With r2SCAN+rVV10, we obtain for MoOF4 adsorbed on a full inhibitor layer of butanethiol (bound by BuSH → C4H9S* + ½ H2; 6.1 per nm²), less one molecule per cell, on pristine W(110) (lateral cell area: 1.48 nm²) (remark: it binds more strongly between the inhibitors; the adsorbed precursor is ionized, so this holds only at about one per cell; the reference layer relaxed to a lower form) a shortest distance from the molecule's Mo to an inhibitor's H of 3.01 Å, a height of the precursor's Mo above the undisturbed layer's top heavy atom of 0.6 Å and a net Bader charge of the adsorbed molecule of -0.81 e.